PBEsol predicts that YMn6Sn2Si2Ge2 [P6/mmm] (remark: doubtful: it includes the strain energy of another functional's geometry) has an energy of mixing from YMn6Sn4Ge2 and YMn6Si4Ge2 in the P6/mmm structure of 63.31 meV/atom.